Computed values

RPBE//rev-vdW-DF2 gives the reaction CH3CH2I* → C2H5* + I* on Ir(111) precovered with 2.9 CH2CHCH2 per nm² (1.03 nm² cell) (remark: the program warned about an electronic state; the layer rearranges into a higher form than its reference, and a lower one may exist) a reverse activation energy relative to the separately adsorbed products of 1.43 eV and a change in apparent activation energy relative to the clean surface, both measured from the gas phase of 1.33 eV. r2SCAN+rVV10//rev-vdW-DF2 predicts that WOCl4(ads) → WOCl3(ads) + Cl(ads) on WSi2(112) (tetragonal, Si termination, O precoverage 12.1 nm⁻²) (surface cell area 1.24 nm²) (remark: the same calculation in rev-vdW-DF2 missed its lab check on clean surfaces' barriers; the surface itself rearranges; the layer rearranges into a higher form than its reference, and a lower one may exist; an adsorbed state may be short-lived; the barrier may be far too high, as the path may not begin at the reactant's lowest pose; may include a further rebuilding of the surface; a lower path, on which other bonds change too, may exist) has a reverse activation energy relative to the separately adsorbed products of 1.24 eV. RPBE//rev-vdW-DF2 predicts that the reaction SiCl2* → SiCl* + Cl* on Si-terminated Mo3Si(110) precovered with 14.8 Si per nm² (1.35 nm² cell) (remark: the surface itself rearranges; the layer rearranges into a higher form than its reference, and a lower one may exist; the layer has a lower arrangement that the search missed) has a reverse activation energy relative to the separately adsorbed products of 0.66 eV. rev-vdW-DF2 predicts that the reaction SiH2Cl2* → SiH2Cl* + Cl* on Ni-terminated δ-Ni2Si(100) (axes b < a < c) precovered with 5.7 CO per nm² (1.05 nm² cell) (remark: this method missed its lab check on clean surfaces' barriers; the layer rearranges into a higher form than its reference, and a lower one may exist; the barrier may be too high, as the path starts above the reactants' lowest state; the saddle has no imaginary mode on a rigid slab; the barrier may be too low, as DFT didn't follow the whole path) has a reverse activation energy relative to the separately adsorbed products of 1.04 eV. optB88-vdW//rev-vdW-DF2 predicts that CH3CH2I(ads) → C2H5(ads) + I(ads) on Ru(0001) at an O precoverage of 9.8 nm⁻² (surface cell area 1.02 nm²) (remark: the same calculation in rev-vdW-DF2 missed its lab check on clean surfaces' barriers; the layer rearranges into a higher form than its reference, and a lower one may exist; a structure isn't fully relaxed) has a reverse activation energy relative to the separately adsorbed products of 1.16 eV. optB88-vdW//rev-vdW-DF2 gives the reaction Al(C2H5)* → Al* + C2H5* on Al-terminated Al3Ti(110) precovered with 10.7 C per nm² (surface cell area 1.4 nm²) (remark: the same calculation in rev-vdW-DF2 missed its lab check on clean surfaces' barriers; the surface itself rearranges; the layer rearranges into a lower form than its reference; the layer has a lower arrangement that the search missed; may include a further rebuilding of the surface) a reverse activation energy relative to the separately adsorbed products of 0.72 eV. optB88-vdW//rev-vdW-DF2 gives the reaction Si2H6* + Cl* → SiH3SiH2* + HCl* on Si-terminated PtSi(011) (axes b < a < c) precovered with 6.3 Cl per nm² (1.58 nm² cell) (remark: the same calculation in rev-vdW-DF2 missed its lab check on clean surfaces' barriers; the barrier may be too high, as the path starts above the reactants' lowest state; the surface itself rearranges; the layer rearranges into a higher form than its reference, and a lower one may exist) a reverse activation energy relative to the separately adsorbed products of 1.14 eV. RPBE//rev-vdW-DF2 predicts that SiH3CH3* → SiH2CH3* + H* on Co-precovered, Si-terminated CoSi2(111) (5.4 Co/nm²) (surface cell area 1.12 nm²) (remark: the saddle has no imaginary mode on a rigid slab) has a reverse activation energy relative to the separately adsorbed products of 0.64 eV and a transition-state energy referenced to the vapour-phase reactant of -0.97 eV. rev-vdW-DF2 gives Si2H6* dissociation to SiH3SiH2* + H* on the (111) face of Si-terminated NiSi2 carrying 1.7 PF3 per nm² (surface cell area 1.15 nm²) (remark: this method missed its lab check on clean surfaces' barriers; an adsorbed state may be short-lived) a reverse activation energy relative to the separately adsorbed products of 1.39 eV. r2SCAN+rVV10//rev-vdW-DF2 predicts that the reaction Si2H6* → SiH3SiH2* + H* on Si-terminated IrSi(011) (axes b < a < c) precovered with 4.4 PF3 per nm² (surface cell area 1.57 nm²) (remark: the same calculation in rev-vdW-DF2 missed its lab check on clean surfaces' barriers; the surface itself rearranges; a bond is so stretched that an adsorbate may be little more than its pieces; the saddle has no imaginary mode on a rigid slab) has a reverse activation energy relative to the separately adsorbed products of 1.10 eV. RPBE//rev-vdW-DF2 predicts that *N2O → *N2 + *O on C6H6*-precovered Mo(110), 1.7 C6H6* nm⁻² (surface cell area 1.75 nm²) has a reverse activation energy relative to the separately adsorbed products of 3.24 eV and a transition-state energy referenced to the vapour-phase reactant of -1.70 eV. RPBE//rev-vdW-DF2 gives the surface step SiH4* + I* → SiH3* + HI* on Si-terminated tetragonal MoSi2(112) with 5.6 I per nm² already adsorbed (surface cell area 1.24 nm²) (remark: the surface itself rearranges; the search may have missed a lower arrangement of the layer) a reverse activation energy relative to the separately adsorbed products of 1.61 eV and a change in apparent activation energy relative to the clean surface, both measured from the gas phase of 2.41 eV. RPBE//rev-vdW-DF2 gives the surface reaction SiH3Cl* ⟶ SiH3* + Cl* over Si-terminated MnP-type RhSi (011) (b < a < c) bearing 12.6 Si per nm² of precoverage (surface cell area 1.58 nm²) (remark: the surface itself rearranges; the search may have missed a lower arrangement of the layer) a reverse activation energy relative to the separately adsorbed products of 1.55 eV. RPBE//rev-vdW-DF2 gives the reaction CH3CH2I* → CH3CHI* + H* on Rh(111) precovered with 5.0 I per nm² (1.01 nm² cell) a reverse activation energy relative to the separately adsorbed products of 0.62 eV and a transition-state energy referenced to the vapour-phase reactant of 2.07 eV. r2SCAN+rVV10//rev-vdW-DF2 predicts that Si3H8* → SiH3SiH2* + SiH3* on Si-terminated NbSi2(10-12) with 7.8 CH3O nm⁻² preadsorbed (surface cell area 1.53 nm²) (remark: the same calculation in rev-vdW-DF2 missed its lab check on clean surfaces' barriers; the surface itself rearranges; an adsorbed state may be short-lived; the layer rearranges into a higher form than its reference, and a lower one may exist; only an estimate, as no saddle converged) has a reverse activation energy relative to the separately adsorbed products of 1.92 eV. optB88-vdW//rev-vdW-DF2 gives the reaction NiCl2* → NiCl* + Cl* on Ni/Si-terminated NiSi(111) precovered with 5.2 CH3 per nm² (1.16 nm² cell) (remark: the same calculation in rev-vdW-DF2 missed its lab check on clean surfaces' barriers; the barrier may be too high, as the path starts above the reactants' lowest state; the layer rearranges into a higher form than its reference, and a lower one may exist) a reverse activation energy relative to the separately adsorbed products of 0.76 eV, a transition-state energy referenced to the vapour-phase reactant of -2.57 eV and a change in apparent activation energy relative to the clean surface, both measured from the gas phase of 1.25 eV.